bare W(110), reaction MoCl5 → MoCl5* (between the inhibitors) at a full inhibitor layer of butylamine (bound by BuNH2 → C4H10N* + ½ H2; 6.1 per nm²), less one molecule per cell,, 1.48 nm² cell by rev-vdW-DF2//r2SCAN+rVV10 (remark: not checked against measurements; the top may be a constrained point on the way into the layer) → transition-state energy referenced to the reactants at infinite separation -0.57 eV
bare Mo(110) surface, reaction [C5H4N]* + Ru(EtCp)2 → EtCp* + [C5H4N]Ru(EtCp)* (Ru(EtCp)2 = bis(ethylcyclopentadienyl)ruthenium) at a full inhibitor layer of pyridine (bound by pyridine → C5H4N* + ½ H2; 4.6 per nm²), less one molecule per cell,, surface cell area 1.54 nm² by optB88-vdW//r2SCAN+rVV10 (remark: not checked against measurements; from a constrained structure, not a true saddle) → transition-state energy referenced to the reactants at infinite separation 2.90 eV, activation energy from the adsorbed state 4.00 eV
bare Ru(0001) surface, reaction [C4H9S]* + Hf(OtBu)4 → OtBu* + [C4H9S]Hf(OtBu)3 (Hf(OtBu)4 = tetrakis(tert-butoxo)hafnium) at a full inhibitor layer of butanethiol (bound by BuSH → C4H9S* + ½ H2; 5.7 per nm²), less one molecule per cell,, surface cell area 1.57 nm² by optB88-vdW//r2SCAN+rVV10 (remark: not checked against measurements; a surface atom is drawn up, over an unknown barrier; an inhibitor lifts off the surface, over an unknown barrier; from a constrained structure, not a true saddle) → transition-state energy referenced to the reactants at infinite separation 5.09 eV, activation energy from the adsorbed state 6.23 eV
methylated amorphous SiO2 (a model of SiOCH), with 2.8 Si-CH3 and 1.4 OH per nm², reaction [C2H3O2]* + Ru(EtCp)(NC4H4) → EtCp* + [C2H3O2]Ru(NC4H4) (Ru(EtCp)(NC4H4) = (ethylcyclopentadienyl)(pyrrolyl)ruthenium) at a full inhibitor layer of acetic acid (bound by AcOH + OH* → C2H3O2* + H2O; 0.7 per nm²), 1.45 nm² cell by HSE06-D3(BJ)//r2SCAN+rVV10 (remark: not checked against measurements; a higher saddle may lie on the way; from a constrained structure, not a true saddle; one patch of a glass that a learned potential made; the constraint may raise the top; the slab may have a lower form) → transition-state energy referenced to the reactants at infinite separation 3.24 eV, activation energy from the adsorbed state 3.99 eV
amorphous Al2O3 with 7.2 OH per nm², reaction Si(nPr)Cl3 → Si(nPr)Cl2* + Cl* (Si(nPr)Cl3 = trichloro(propyl)silane), 1.11 nm² cell by ωB97M-V//r2SCAN+rVV10 (remark: r2SCAN+rVV10 missed its lab check on barriers; one patch of a glass that a learned potential made; the slab has a lower form) → transition-state energy referenced to the reactants at infinite separation -0.05 eV
amorphous Si₃N₄ surface with 4.3 NH₂ nm⁻² and 4.3 NH nm⁻², reaction [C11H19O2]* + HfCp(NMe2)3 → NMe2* + [C11H19O2]Hf(C5H5)(NMe2)2 (HfCp(NMe2)3 = (cyclopentadienyl)tris(dimethylamido)hafnium) at a full inhibitor layer of 2,2,6,6-tetramethyl-3,5-heptanedione (enol) (bound by Hthd + NH2* → C11H19O2* + NH3; 1.7 per nm²), less one molecule per cell,, surface cell area 1.16 nm² by ωB97M-V//r2SCAN+rVV10 (remark: not checked against measurements; from a constrained structure, not a true saddle; its edge-sharing tetrahedra may be unusually reactive; one patch of a glass that a learned potential made; the reference layer relaxed to a lower form; the slab has a lower form) → transition-state energy referenced to the reactants at infinite separation 4.23 eV, activation energy from the adsorbed state 5.30 eV
bare Cu(111) surface, reaction Hf(NEtMe)4 → C12H31HfN4* + H* (by C-H scission; Hf(NEtMe)4 = tetrakis(ethylmethylamido)hafnium) at a full inhibitor layer of acetic acid (bound by AcOH → C2H3O2* + ½ H2; 6.7 per nm²), surface cell area 1.48 nm² by r2SCAN+rVV10 (remark: not checked against measurements; the inhibitors move aside, over an unknown barrier) → transition-state energy referenced to the reactants at infinite separation 1.79 eV, activation energy from the adsorbed state 2.39 eV, ΔETS, inhibited minus uninhibited surface, each at its best site 3.12 eV
amorphous TiO₂ with 4.1 OH/nm², reaction Ru(tmm)(CO)3 → Ru(tmm)(CO)2* + CO (Ru(tmm)(CO)3 = tricarbonyl(trimethylenemethane)ruthenium) at a full inhibitor layer of (dimethylamino)trimethylsilane (bound by SiMe3(NMe2) + H* → SiC3H9* + C2H7N; 3.4 per nm²), less one molecule per cell,, surface cell area 1.46 nm² by optB88-vdW//r2SCAN+rVV10 (remark: not checked against measurements; one patch of a glass that a learned potential made) → transition-state energy referenced to the reactants at infinite separation 0.87 eV, activation energy from the adsorbed state 1.63 eV, ΔETS, inhibited minus uninhibited surface, each at its best site 0.14 eV, energy change of reaction from isolated reactants to adsorbed products 0.42 eV, overall reaction energy, separated reactants to separated products 0.71 eV
TiN (100), bare, reaction MoOCl4 → MoOCl3* + Cl* at a full inhibitor layer of pyridine (bound by pyridine → C5H4N* + ½ H2; 4.5 per nm²), surface cell area 1.78 nm² by optB88-vdW//r2SCAN+rVV10 (remark: not checked against measurements; its electronic state is in doubt) → transition-state energy referenced to the reactants at infinite separation -1.64 eV, ΔETS, inhibited minus uninhibited surface, each at its best site 3.12 eV
amorphous HfO2 with 6.7 OH per nm², reaction O-H* + Hf(MeCp)2Me(OMe) → O-Hf(MeCp)2Me* + MeOH (Hf(MeCp)2Me(OMe) = methoxo(methyl)bis(methylcyclopentadienyl)hafnium) at a full inhibitor layer of acetylacetone (enol) (bound by Hacac + OH* → C5H7O2* + H2O; 3.3 per nm²), 1.19 nm² cell by ωB97M-V//r2SCAN+rVV10 (remark: not checked against measurements; a higher saddle may lie on the way; a lower path may exist; a spectator ligand has slipped on or left its metal; a surface atom is drawn up, over an unknown barrier; an unconfirmed saddle; one patch of a glass that a learned potential made) → transition-state energy referenced to the reactants at infinite separation 2.69 eV, activation energy from the adsorbed state 3.55 eV, ΔETS, inhibited minus uninhibited surface, each at its best site 3.44 eV